Simulation summary

With r2SCAN+rVV10, we obtain for AuGe2S2 (C2/m) an atomic volume of 21.0 Å3/atom.
With r2SCAN+U, we obtain for RbMnCl3·2H2O (P-1) a hull distance of 0.0 meV/atom and a density of 2.62 g/cm3. Experiment gives RbMnCl3·2H2O (P-1) a density of 2.6 g/cm³ (β, 293 K, flotation).
With r2SCAN, we obtain for Sc₂RuAl (No. 225) an unscreened Drude plasma energy of 4.35 eV, a lowest volume plasmon energy Ep of 14.24 eV, an αs (opaque sample) of 49 %, a visible transmittance T_vis at a film thickness of 10 nm of 25 % and an avg. Im ε_inter for λ from 800 to 2500 nm of 23.
With r2SCAN+rVV10, we obtain for PuBi2 (Cmcm) an average Bader volume per Pu atom of 24.0 Å³ and an average Bader volume per Bi atom of 32.3 Å³.
Calculations on NiB₁₂H₁₂ (No. 15) with r2SCAN+rVV10 yield an average Bader volume per Ni atom of 10.7 Å³, an average Bader volume per B atom of 6.8 Å³ and an average Bader volume per H atom of 10.6 Å³.
Calculations on K₅Np₃O₁₂ (No. 189) with r2SCAN+U yield a dNN(Np–O) of 1.86 angstrom and a dNN(K–O) of 2.70 angstrom.
With r2SCAN+rVV10, we obtain for C18H18N2O (P-1) a hole eff. mass (a direction) of 3.0 m0.
Calculations on Mg₂Pd₂In (No. 127) with r2SCAN yield an ε2 at 0.5 eV excluding the intraband (Drude) term of 100, an ε2 at 0.75 eV excluding the intraband (Drude) term of 41, an ε2 at 1 eV excluding the intraband (Drude) term of 29, an ε2 at 1.25 eV excluding the intraband (Drude) term of 20, an ε2 at 1.5 eV excluding the intraband (Drude) term of 14 and an ε2 at 2 eV excluding the intraband (Drude) term of 9.9.
With r2SCAN, we obtain for Ni₅Zn (No. 12) a Ni 3d projected DOS at the Fermi level (states/eV per Ni atom) of 1.03 and a Zn 3d projected DOS at the Fermi level (states/eV per Zn atom) of 0.014.
With r2SCAN, we obtain for Y₈RuCu₂ (No. 12) a d(log moment)/d(log volume) of 0.54 and a bulk modulus B of 57.1 GPa.
With r2SCAN, we obtain for La₂RhPd₃Al₄ (No. 115) a Vzz(La) of 2.74 ×10²¹ V/m², a La quadrupolar asymmetry parameter ηQ of 0.47, a modulus of the lanthanum nuclear quadrupole coupling e²Qq/h of 13.6 MHz, a highest NQR transition frequency for La of 2.86 MHz, a Vzz(Rh) of 3.53 ×10²¹ V/m² and a Rh quadrupolar asymmetry parameter ηQ of 0.00.
Calculations on C₂H₉N₄O₄PS (No. 2) with r2SCAN+rVV10 yield a calculated bandgap of 3.68 eV.